First-principles data

MoO2Br2 adsorbed on a full inhibitor layer of bis(dimethylamino)dimethylsilane (bound by SiMe2(NMe2)2 → SiC6H17N2* + ½ H2; 2.0 per nm²) on pristine Mo(110) (1.54 nm² cell) was studied in r2SCAN+rVV10 (remark: it binds more strongly between the inhibitors; the adsorbed precursor is ionized, so this holds only at about one per cell), where its shortest distance from the molecule's Mo to an inhibitor's H equals 2.86 Å, its height of the precursor's Mo above the undisturbed layer's top heavy atom equals 0.4 Å and its net Bader charge of the adsorbed molecule equals -0.85 e.